## amorphous SiO2 with 4.1 OH per nm², reaction O-H* + O-Nb(NtBu)(NEt2)2* → (O)2Nb(NtBu)(NEt2)* + HNEt2 (later ligand exchange; following O-H* + Nb(NtBu)(NEt2)3 → O-Nb(NtBu)(NEt2)2* + HNEt2; the grafted Nb is bonded to one O of the surface), 1.45 nm² cell
RPBE//r2SCAN+rVV10 results
remark: r2SCAN+rVV10 missed its lab check on barriers; may be largely strain; one patch of a glass that a learned potential made
activation energy, taken as the largest minimum-to-saddle rise: 0.41 eV
E$_a$,rev (from adsorbed products): 0.59 eV
overall activation energy (maximum energy increase from any state to any later state, including desorption): 0.41 eV